Computed values

AgAlZr(112̄0) (space group P6̄m2), 11.2 Å film by LDA => mean density of states in a window of roughly ±0.2 eV centred on EF 0.925 states/eV per atom
AsGaHf₄N₂(112̄0) (space group P6̄m2), 8.2 Å film by LDA => mean density of states in a window of roughly ±0.2 eV centred on EF 0.500 states/eV per atom
GaIr₂Ti (space group I4/mmm) by PBEsol => mean density of states in a window of roughly ±0.2 eV centred on EF 0.254 states/eV per atom, mean magnitude of the group velocity on the Fermi surface 7.353 10⁵ m/s, VRH shear modulus G 113.2 GPa, E_Hill 295.8 GPa, c11 366.0 GPa, c12 205.6 GPa
Nb₂Si₂W(101) (space group P4/mbm), 9.3 Å film by rVV10 => mean density of states in a window of roughly ±0.2 eV centred on EF 0.656 states/eV per atom
Ti3Pd3Ge2Si, (10-10) film, about 11 Å thick (on the ordered crystal's own axes), with Sn for the outermost Ge by HSE06 => mean density of states in a window of roughly ±0.2 eV centred on EF 0.362 states/eV per atom, near-EF spin polarization 3.86 %, largest single-site spin moment (m_max) 1.313 μ_B
AlRh₂Ta (space group P4/mmm) by r2SCAN => mean density of states in a window of roughly ±0.2 eV centred on EF 0.479 states/eV per atom, mean magnitude of the group velocity on the Fermi surface 6.178 10⁵ m/s
GeIrLa (space group P6₃/mmc) by r2SCAN+SOC => mean density of states in a window of roughly ±0.2 eV centred on EF 0.750 states/eV per atom
NiPdSb(110) (space group F4̄3m), 10.4 Å film by PBEsol => mean density of states in a window of roughly ±0.2 eV centred on EF 0.743 states/eV per atom
Au₂Nb(001) (space group Cmcm), 9.6 Å film by r2SCAN (remark: doubtful: the cells may differ in a second way, such as a distortion that only some of them made, so their differences needn't come from the stated change) => mean density of states in a window of roughly ±0.2 eV centred on EF 0.468 states/eV per atom
NbPd(100) (space group C2/m), 9.1 Å film by HSE06 => mean density of states in a window of roughly ±0.2 eV centred on EF 0.725 states/eV per atom
PPdSr(112̄0) (space group P6₃/mmc), 10.2 Å film by BLYP => mean density of states in a window of roughly ±0.2 eV centred on EF 0.722 states/eV per atom
iron monoaluminide(001) (space group Imma), 12.3 Å film by HSE06 (remark: doubtful: the cells may be in different spin or electronic states, so their differences needn't come from the stated change) => mean density of states in a window of roughly ±0.2 eV centred on EF 0.218 states/eV per atom, near-EF spin polarization -1.74 %, largest single-site spin moment (m_max) 2.996 μ_B
LaAuGaAl2, (100) film, about 9 Å thick ({100} on the underlying tetragonal axes), with Sn for the outermost Al by HSE12s => mean density of states in a window of roughly ±0.2 eV centred on EF 0.336 states/eV per atom
GaHf₄N₂Sn (space group P6̄m2) by PBEsol => mean density of states in a window of roughly ±0.2 eV centred on EF 0.386 states/eV per atom, VRH shear modulus G 95.65 GPa, E_Hill 240.8 GPa, c11 281.2 GPa, c12 94.12 GPa, c13 119.7 GPa
InPt₂Y (space group P2₁/m) by r2SCAN (remark: doubtful) => mean density of states in a window of roughly ±0.2 eV centred on EF 0.481 states/eV per atom
Al₂MoRu₃ (space group P4/mmm) by LDA => mean density of states in a window of roughly ±0.2 eV centred on EF 0.648 states/eV per atom